Simulation summary

crystal & symmetry & case & theory & result \\
\hline
AgNbHf(100) surface & P4/nmm & film thickness 6.8 Å & HSE06 & mean density of states in a window of roughly ±0.2 eV centred on EF 0.757 states/eV per atom \\
TaHfS2Se2 & Cm & bismuth substituting for selenium (Bi_Se) (next to 3 Ta), substitution level 1/12 & r2SCAN & mean density of states in a window of roughly ±0.4 eV centred on EF 0.327 states/eV per atom \\
Cu2Sr2OSeF2 & P4mm & - & r2SCAN & calculated energy gap 0.78 eV \\
BiCaSbO4 & Cm & - & PBEsol & E_f -1.84 eV atom⁻¹ \\